Task: estimate the PET-OMat-S (machine-learned potential) result for the (100) surface of TaWN2 (Imm2) (7.3 Å film).
Answer: γ_surf 2.18 J/m^2

Task: estimate the LDA result for the (11-20) surface of TiTaNbC3 (P3m1) (4.6 Å film).
Answer: γ_surf 4.04 J/m^2